{"compound": "Y₈C₂BiPb₃", "space_group": "Amm2", "system": "(001) biaxial strain, ε = +0.8%", "method": "r2SCAN", "a-axis lattice constant [Å]": 6.877, "b-axis length [Å]": 6.877, "length of lattice vector c [Å]": 15.95, "density [g/cm3]": 6.895, "mean distance to the closest neighbouring atom [Å]": 2.670, "min. Bi–1NN distance [Å]": 3.211}
{"compound": "Fe5Co2Pd", "space_group": "I-4m2", "system": "+0.5% biaxial strain in the (001) plane", "method": "PBEsol", "a-axis lattice constant [Å]": 4.015, "length of lattice vector c [Å]": 11.64, "density [g/cm3]": 8.911, "mean distance to the closest neighbouring atom [Å]": 2.449, "min. Pd–1NN distance [Å]": 2.515, "longest Pd–neighbour distance in the first coordination sphere [Å]": 2.916}